Calculated properties

[LAK on r²SCAN geometries] low-density non-crystalline InGaZnO4 (mass density 5.53 g/cm³), In atom (bonded to 6 O; to 5 O without the defect; 3.19 Å from the defect) at an O vacancy holding one H (charge +1; as H on metal; the missing O was bonded to 2 In and 1 Zn; nearest metals In at 1.9 Å, In at 2.0 Å, In at 3.2 Å, Zn at 3.4 Å and In at 3.4 Å) (remark: such values missed their lab check, which had only other elements; a learned potential made the glass; includes a lasting rearrangement of the glass): nuclear quadrupole interaction constant C_Q(¹¹⁵In) = -391 MHz